DFT results

According to r²SCAN, rutile TiO2 (remark: doubtful: it includes the strain energy of another functional's geometry) has an energy per atom referenced to the P3121 structure of -140.3 meV/atom.

According to rev-vdW-DF2, α-quartz SiO2 has an energy per atom referenced to the P3121 structure of 0.00 meV/atom.